Calculated properties

optB86b-vdW on r2SCAN geometries gives Ni diffusion by exchange with a vacancy in pentatitanium trisilicide (Ti₅Si₃) [P6₃/mcm] (on Ti's site, paired with a vacancy of Ti) (remark: not checked against measurements; a lower electronic state may exist) a solute–vacancy binding energy (positive = attractive) of 0.07 eV.
LAK on r2SCAN geometries gives a Zn atom (neighbours O at 1.89, 1.93, 2.01 and 2.01 Å; nearest metal Ga at 2.81 Å; 4.57 Å from the defect) at an O vacancy (charge +1; the missing O was bonded to 2 Ga and 1 Zn; nearest metals Ga at 1.7 Å, Ga at 1.8 Å, Zn at 2.6 Å, Zn at 3.2 Å and Ga at 3.3 Å) in non-crystalline In–Ga–Zn oxide with [In]:[Ga]:[Zn] = 1:3:6 (remark: not checked against measurements; a learned potential made the glass; the isotropic part lacks core polarization; this form is never the stable one in HSE06) an isotropic part of the ⁶⁷Zn hyperfine interaction of 7.1 MHz, a smallest-magnitude principal component of the zinc-67 hyperfine interaction of 6.3 MHz, a ⁶⁷Zn hyperfine principal value (intermediate in magnitude) of 6.4 MHz and a principal ⁶⁷Zn hyperfine coupling constant of largest magnitude of 8.5 MHz.
ωB97X-D3(BJ) predicts that the transition state of the gas-phase reaction MoO2Br2 + Si(OCH3)(OSiH3)3 → MoO(OSi(OSiH3)3)(CH3O)Br2 (singlet path; second reactant: a molecular model of a methoxy group; surface modeled: silica) has an interatomic distance R(Si-O) of the cleaving bond of 1.80 Å, a Mayer bond order of the breaking Si–O bond of 0.72, a r(Mo–O) for the bond being formed of 2.11 Å, a forming-bond Mo-O Mayer BO of 0.43, a r(Si–O) for the bond being formed of 1.89 Å and a forming-bond Si-O Mayer BO of 0.57.
transition-state theory on ωB97M-V//r2SCAN+rVV10 gives tricarbonyl(trimethylenemethane)ruthenium adsorbed on a full inhibitor layer of aniline (bound by aniline + OH* → C6H6N* + H2O; 2.3 per nm²), less one molecule per cell, on m-ZrO₂(-111) hydroxylated with 4.5 bridging OH nm⁻² (1.33 nm² cell) (remark: not checked against measurements; with estimated vibrations) an Arrhenius activation energy of molecular desorption at 250 °C of 1.03 eV, a log10 of the rate coefficient for molecular desorption in s⁻¹ at 150 °C of 4.6, a log10 of the rate coefficient for molecular desorption in s⁻¹ at 250 °C of 7.0 and a log10 of the rate coefficient for molecular desorption in s⁻¹ at 350 °C of 8.6.
r2SCAN+rVV10 predicts that an inhibitor layer of 2,2,6,6-tetramethyl-3,5-heptanedione (enol) (bound by Hthd → C11H19O2* + ½ H2) on W(110) (clean surface) (1.48 nm² cell, 0.7 molecules per nm²) (remark: this form may be reached only by further steps) has a work function of 3.95 eV.
r2SCAN predicts that anti-rutile dititanium nitride (remark: not checked against measurements) has a Sharvin conductance per unit area through the (001) plane of 0.818 ×10¹⁵ S/m², a Sharvin conductance per unit area through the (100) plane of 0.428 ×10¹⁵ S/m², a Sharvin conductance per unit area through the (110) plane of 0.424 ×10¹⁵ S/m², a Sharvin conductance per unit area through the (101) plane of 0.739 ×10¹⁵ S/m², a Sharvin conductance per unit area through the (111) plane of 0.691 ×10¹⁵ S/m² and a ⟨G/A⟩ in the ballistic limit, averaged over all plane normals of 0.582 ×10¹⁵ S/m².
r2SCAN+rVV10//rev-vdW-DF2 gives Ir(Me-amd) adsorbed on Si-terminated IrSi(011) (axes b < a < c) (Me-amd: N,N'-dimethylacetamidinate) (remark: the same calculation in rev-vdW-DF2 missed its lab check) a formation energy w.r.t. Ir(s) + CH₄(g) + NH₃(g) + H₂(g) of 3.67 eV.
RPBE on rescaled r2SCAN geometries gives a suspended (100)-oriented film, 0.77 nm in thickness, of iridium (Ir) [Fm-3m] (4 atomic layers, with 6.7 F atoms/nm² adsorbed in an ordered layer on the top face, 300 K, current along [001]) (remark: not checked against measurements) a Sharvin conductance per unit width of 15.2 G₀/nm, an area-normalized ballistic conductance of 1.52 ×10¹⁵ S/m², an area-normalized ballistic conductance relative to bulk of 0.756, a σ/σ_bulk in the constant relaxation time approximation with τ = τ_bulk of 0.420 and a ballistic conductance ratio G/G_clean (same crystallographic direction) of 0.691.
r2SCAN+rVV10 gives tricarbonyl(trimethylenemethane)ruthenium adsorbed on a full inhibitor layer of ethanol (bound by EtOH + OH* → C2H5O* + H2O; 5.6 per nm²) on Cu₂O(100) with 5.6×10¹⁴ cm⁻² bridging OH (copper native oxide model) (1.43 nm² cell) (remark: not checked against measurements) an energy of molecular adsorption, with negative values meaning bound of -0.40 eV.
CCSD(T)//ωB97X-D3(BJ) gives the dissociative (e,2e) reaction of gas-phase HfClBr leading to neutral HfBr and the Cl⁺ ion (remark: not checked against measurements) a 0 K thermochemical threshold energy of 18.10 eV.
r2SCAN+rVV10 predicts that the band of the torsion of CH3 bonded to Si (3 modes per cell) at the reacting site after the step O-H* + SiMe2(NMe2)2 → O-SiMe2(NMe2)* + HNMe2 on hydroxyl-covered (0001) face of alpha-Al₂O₃ with 15.3 bridged OH groups/nm² (1.4 nm² cell) (remark: such values missed their lab check in r2SCAN+rVV10; the product may have lower forms; less sure, as it couples to atoms that were held) has a harmonic wavenumber of the lowest mode in the band of 335 cm-1 and a position of the band's highest-lying mode in the harmonic approximation of 362 cm-1.
r2SCAN+rVV10//rev-vdW-DF2 predicts that Cl-covered tetragonal WSi₂(112) surface with Si termination (atomic Cl adlayer) (1.24 nm² cell) (remark: not checked against measurements; the surface itself rearranges) has an average formation energy per adsorbate at a coverage of 6.4 nm⁻², relative to gas-phase Cl₂ of -2.29 eV, an average formation energy per adsorbate at a coverage of 8.0 nm⁻², relative to gas-phase Cl₂ of -2.11 eV, an average formation energy per adsorbate at a coverage of 9.6 nm⁻², relative to gas-phase Cl₂ of -1.98 eV and an average formation energy per adsorbate at a coverage of 10.5 nm⁻², relative to gas-phase Cl₂ of -1.91 eV.
PBEsol ΔSCF on r2SCAN+rVV10 geometries predicts that an O atom (in Cl4MoO; bonded to Mo) of reacted MoOCl4 (split into Cl3MoO (on O) and Cl (on Hf)) on am-HfO₂ with a surface OH concentration of 6.7 per nm² (coverage 0.84 per nm²) (remark: not checked against measurements; one small patch, and a learned potential made the glass; other products may be lower; less sure, as electrons probably drifted into a level that the hole pulls down) has an EB(O 1s) − EB(O 1s, O bonded to Mo in MoOCl₄ gas) of -3.00 eV.
r2SCAN+rVV10 predicts that the reaction Ru(tmm)(CO)3 → Ru(tmm)(CO)2* + CO (Ru(tmm)(CO)3 = tricarbonyl(trimethylenemethane)ruthenium) at a full inhibitor layer of trimethoxy(phenyl)silane (bound by SiPh(OMe)3 + H* → SiC8H11O2* + CH4O; 2.1 per nm²) on amorphous SiO₂ film surface with an areal OH density of 4.1/nm² (1.45 nm² cell) (remark: one patch of a glass that a learned potential made; the slab has a lower form) has a Bader charge on the reacting O atom in the transition state of -1.47 e, a Bader charge on the reacting Ru atom in the transition state of 0.88 e and a Bader charge on the reacting C atom in the transition state of 1.16 e.
ωB97X-D3(BJ) gives the transition state for gas-phase ligand exchange between Ga(CH₃)₃ and Si₂H₆ to give GaH(CH₃)₂ and CH₃SiH₂SiH₃ (singlet path) an interatomic distance R(Ga-C) of the cleaving bond of 2.16 Å, a Mayer bond order of the breaking Ga–C bond of 0.54, an interatomic distance R(Si-H) of the cleaving bond of 1.69 Å, a Mayer bond order of the breaking Si–H bond of 0.45, a r(Ga–H) for the bond being formed of 1.68 Å and a forming-bond Ga-H Mayer BO of 0.44.
r2SCAN+rVV10 gives an As• defect bonded to one each of Al, Ga and In near the Al₂O₃/In₀.₅Ga₀.₅As(001) (As-terminated) interface (1.0 Å into the In0.5Ga0.5As from interface 2, the lower As-terminated (001) face of In0.5Ga0.5As against Al2O3, total charge 0, reaction: As-H + H2O → As-OH + H2) (remark: one path at one site in one model; an end point may not be fully relaxed; more than one step, with one saddle converged; not checked against measurements) a ΔETS relative to a lone neutral passivated DB and H₂O gas of 0.72 eV.
r2SCAN predicts that aluminum interstitial in amorphous Ru₇₂B₂₈ (relaxed from the largest voids, mean over sites) (remark: not checked against measurements; a learned potential made the glass) has a solution energy with bulk aluminum as the reference state of -0.36 eV.
r2SCAN+rVV10 gives wurtzite Al0.67Sc0.33N with B on 8.33% of the cation sites ((0001) film at -1% biaxial strain, one quasi-random Al28Sc16B4N48 cell) an average Born effective charge of N perpendicular to the c axis of -2.78 e and a mean Born dynamical charge of N along [0001] or [001] (c axis) of -2.91 e.
scalar-relativistic Hartree-Fock predicts that an isolated Rb⁰–Ba⁰ atom pair (lowest electronic state found, relative to the separate atoms) (remark: not checked against measurements) has an interaction energy at a separation of 3.75 Å of 0.497 eV and an interaction energy at a separation of 4 Å of 0.350 eV.
LAK on r2SCAN geometries gives a Zn atom (bonded to 3 O and 2 H; to 4 O without the defect; 1.83 Å from the defect) at an O vacancy holding two H (charge 0; as two H on metals; the missing O was bonded to 2 Ga and 1 Zn; nearest metals Zn at 1.8 Å, Ga at 2.0 Å, Ga at 2.2 Å, In at 3.6 Å and Zn at 3.7 Å) in InGaZnO₄ (amorphous, quench rate = 270 K/ps) (remark: such values missed their lab check; a learned potential made the glass; includes a lasting rearrangement of the glass) a ⁶⁷Zn NQCC (C_Q) of -28.0 MHz.
LAK on r2SCAN geometries predicts that an H atom (neighbours Zn at 1.67 Å (which has 3 O), Zn at 1.75 Å (3 O), Zn at 2.17 Å (4 O); nearest O at 2.34 and 2.66 Å) at interstitial H (charge -1; as H on metal; nearest metals Zn at 1.7 Å, Zn at 1.8 Å, Zn at 2.2 Å, Zn at 2.7 Å and Zn at 2.9 Å) in non-crystalline In–Ga–Zn oxide with [In]:[Ga]:[Zn] = 1:1:4 (remark: such values missed their lab check, which had only other elements; a learned potential made the glass; usually not the lowest form at this charge; the sign means little, as η is near 1) has a C_Q(²H) of 0.046 MHz and a quadrupolar asymmetry parameter ηQ of 0.90.
ωB97M-V//r2SCAN+rVV10 gives MgCp2 adsorbed on bare β-Ga2O3(010) (coverage 0.73 per nm², intact) (remark: not checked against measurements; partly dissociated, with a bond stretched by over 18%; the surface is metastable, as it has a lower form) a binding energy to the surface (negative if bound) of -3.32 eV.
r2SCAN-D4/SMD//B3LYP-D4 with 12 explicit outer waters gives the aqueous half-reaction [CrCl(H2O)5]²⁺ + e⁻ ⇌ [CrCl(H2O)4]⁺ + H2O (remark: the method's mean absolute error on like measurements is 0.30 V) a standard-state reduction potential referenced to SHE of -0.72 V.
HSE06 ΔSCF on r2SCAN+rVV10 geometries gives a Sb atom (bonded to 3 O) of gaseous triethoxoantimony (Sb(OEt)3) (isolated molecule) (remark: its lab check passed, but lacked some of these elements; its calibration, in a metal, may not carry over) a Sb 3d5/2 CEBE (vs. vacuum, calibrated to one measured line) of 536.03 eV.